Simulation summary

r²SCAN gives Ba3Mn2IrO9 [R-3m] a density ρ of 7.14 g/cm3, a decomposition energy (negative if stable) of 29 meV per atom and a cohesive energy E_c of 5.34 eV/atom.

r²SCAN gives Li5Mn6O12 [P1] a density ρ of 4.24 g/cm3, a decomposition energy (negative if stable) of 35 meV per atom and a cohesive energy E_c of 4.83 eV/atom.

r²SCAN+rVV10 predicts that GeSb2Se4 [R-3m] has a density ρ of 5.83 g/cm3, a decomposition energy (negative if stable) of 30 meV per atom and a cohesive energy E_c of 3.15 eV/atom.

r²SCAN gives Ca3Ag3GeP2 [P-62m] a density ρ of 5.26 g/cm3, a decomposition energy (negative if stable) of -10 meV per atom, a cohesive energy E_c of 3.61 eV/atom and a DOS at the Fermi level of 0.22 per eV per atom.

r²SCAN predicts that ordered Mg1.5Hg0.5Au [P4/mmm] has a density ρ of 10.00 g/cm3, a decomposition energy (negative if stable) of -2 meV per atom, a cohesive energy E_c of 2.56 eV/atom and a DOS at the Fermi level of 0.26 per eV per atom.

r²SCAN gives YbSi3 [I4/mmm] a density ρ of 6.28 g/cm3, a decomposition energy (negative if stable) of 111 meV per atom, a cohesive energy E_c of 4.31 eV/atom and a DOS at the Fermi level of 0.56 per eV per atom.

r²SCAN+rVV10 predicts that La3CuSn2 [Pnma] has a density ρ of 6.64 g/cm3, a decomposition energy (negative if stable) of 24 meV per atom, a cohesive energy E_c of 4.70 eV/atom and a DOS at the Fermi level of 0.42 per eV per atom.

r²SCAN+rVV10 gives InNb6Te3Se5 [P-6] a density ρ of 7.45 g/cm3, a decomposition energy (negative if stable) of 7 meV per atom, a cohesive energy E_c of 5.09 eV/atom and a DOS at the Fermi level of 0.29 per eV per atom.

r²SCAN+rVV10 gives Rb2CuTaTe4 [Fddd] a density ρ of 5.30 g/cm3, a decomposition energy (negative if stable) of 2 meV per atom and a cohesive energy E_c of 3.77 eV/atom.

r²SCAN gives Ca5P8 [C2/m] a density ρ of 2.54 g/cm3, a decomposition energy (negative if stable) of -43 meV per atom and a cohesive energy E_c of 3.97 eV/atom.

r²SCAN predicts that Er5NiPb3 [P63/mcm] has a density ρ of 10.80 g/cm3, a decomposition energy (negative if stable) of 11 meV per atom and a DOS at the Fermi level of 0.71 per eV per atom.

r²SCAN gives Li2CuCoO4 [Imma] a density ρ of 5.05 g/cm3, a decomposition energy (negative if stable) of 10 meV per atom and a cohesive energy E_c of 4.40 eV/atom.